We ran PBEsol on a hexagonal BaCa3Pd(10-10) slab [P63/mmc] (21.1 Å thick film) (remark: doubtful) and found that its density of states within about 0.2 eV of the Fermi level is 0.982 states/eV per atom. When a tetragonal CoNbGe2(100) slab [P4/nmm] (12.9 Å thick film) is calculated with r2SCAN, the surface energy is 1.93 J/m². We ran r2SCAN-L on a neutral silicon-on-tantalum antisite (Si_Ta) (5-fold site) in tetragonal Ta2VC2Si [I4mm] (30-atom cell, chemical potentials of the pure elements) (remark: doubtful: it includes the strain energy of another functional's geometry) and found that its formation energy is 3.63 eV. We ran PBEsol on hexagonal Y3MnAl3Ge2 [P-62m] (remark: not the ground state) and found that its elastic constant C13 is 65.86 GPa, its elastic constant C33 is 175.5 GPa, its elastic constant C44 is 96.18 GPa, its largest spin moment on one atom is 1.972 μB, its Poisson's ratio (Hill average) is 0.200 and its longitudinal speed of sound in a polycrystal is 5.946 km/s. When an antimony atom occupying a germanium lattice site (SbGe) (5-fold site) in triclinic Na2Cu3Ge4O12 [P-1] (1 out of 8) is calculated with r2SCAN+D3(BJ) (remark: not the ground state), the net spin moment of the cell is 5 μB and the largest spin moment on one atom is 0.670 μB. When Bi substituting for Mg (site 1 of 3) in Mg3Sc2SiO8 [Cm] (1 in 6) is calculated with DD-RSH-CAM, the computed widest gap near the Fermi level is 2.914 eV, the computed gap between filled and empty levels is 2.848 eV, the net spin moment of the cell is 1 μB and the largest spin moment on one atom is 0.333 μB. When tetragonal CaAg2Zn2 [I4/mmm] is calculated with PET-MAD-S 1.6 (machine-learned potential), the volume is 20.0 Å³ per atom. When Cu substituting for Zn (site 1 of 2) in HgZn2S3 [R3m] (1 in 8) is calculated with r2SCAN+rVV10 (remark: doubtful: the moment doesn't fit the electron count, so bands are partly filled on this k-mesh), the net spin moment of the cell is 0.662 μB and the largest spin moment on one atom is 0.217 μB.